First-principles data

When V2Mn4Si5 [Ibam, #72] is calculated with r²SCAN, the volumetric mass density is 5.71 g cm⁻³, the E_hull (compound itself excluded from the hull) is 5 meV atom⁻¹, the cohesive energy per atom is 4.58 eV/atom and the total density of states (TDOS) at E_F is 0.53 per eV per atom.
We ran r²SCAN on CoCr3Te6 [P-31c, #163] and found that its volumetric mass density is 6.70 g cm⁻³, its E_hull (compound itself excluded from the hull) is 68 meV atom⁻¹, its cohesive energy per atom is 3.19 eV/atom and its total density of states (TDOS) at E_F is 0.38 per eV per atom.